Calculated properties

- trigonal Fe9PtPd2 (0001) (P-3m1), 12.7 Å film: r2SCAN total magnetic moment per atom 2.3 μB per atom
- trigonal Na3InCl6, sulfur replacing chlorine (SCl), 1 in 24: HSE06 ΔE_sub 2.8 eV
- tetragonal ScAg2In4 (P4/mmm): r2SCAN-L density of states within about 0.4 eV of the Fermi energy 0.373 states/eV per atom
- trigonal In2GaSe2S (P3m1), neutral selenium vacancy (VSe) (site 3 of 4), 36-atom cell, from the pure elements: LDA (remark: doubtful: it includes the strain energy of another functional's geometry) defect formation enthalpy ΔH_f 3.2 eV
- orthorhombic Y3Sc4N7 (Imm2), carbon replacing nitrogen (CN) (site 3 of 7), 1 in 14: r2SCAN+rVV10 ΔE_sub 4.1 eV
- orthorhombic Mg4La2PtPd (Amm2), yttrium replacing lanthanum (YLa) (next to 10 Mg and 3 Pd), 1 in 6: r2SCAN density of states within about 0.4 eV of the Fermi energy 0.534 states/eV per atom
- rhombohedral BaNiF6 (barium hexafluoronickelate(IV)) (R-3m): SevenNet-0+D3(BJ) (machine-learned potential) atomic volume 14 A^3/atom
- Ca5RhPd4 (P4/mmm), (110) surface, 5.0 Å film: PBEsol computed band gap 0.0 eV